When ZrHf2Se3S3 (Cm) is calculated with HSE06+D3(BJ) (remark: doubtful: it includes the strain energy of another functional's geometry), the energy relative to the composition-weighted average of ZrHf2Se6 and ZrHf2S6 in their P-31m forms is 3.370 meV atom⁻¹.